{"compound": "SrRhH8", "space_group": "I4mm", "method": "r2SCAN meta-GGA", "QTAIM atomic charge q(H) [e]": -0.22}
{"compound": "Na2PdH4", "space_group": "I4/mmm", "method": "r2SCAN meta-GGA", "QTAIM atomic charge q(H) [e]": -0.39}
{"compound": "CsReH7", "space_group": "P4/mmm", "method": "r2SCAN meta-GGA", "QTAIM atomic charge q(H) [e]": -0.28}
{"compound": "NaPd2H4", "space_group": "I41/a", "method": "r2SCAN meta-GGA", "QTAIM atomic charge q(H) [e]": -0.25}